barium magnesium silver germanide BaMg2AgGe [I4mm, #107] | HSE06 | computed energy gap: 0.00 eV
indium bismuth oxide In2BiO2 [Fmmm, #69] | HSE06 | computed energy gap: 0.00 eV
zirconium indium tin nitride Zr4InSnN2 [P-6m2, #187] | vdW-DF3-opt2 | computed energy gap: 0.00 eV
Au4Ag2ZnCd intermetallic [I4/mmm, #139] | HSE06 | computed energy gap: 0.00 eV
BaCaIrGa [R3m] | r2SCAN | computed energy gap: 0.00 eV
gallium oxide GaO [Immm, #71] | HSE06 | computed energy gap: 3.12 eV
In3Al2PAs4 [R3m] | HSE06 | computed energy gap: 1.22 eV
MgAl2GeN4 [I-42m, #121] | GW (G0W0 from HSE06) | computed energy gap: 5.26 eV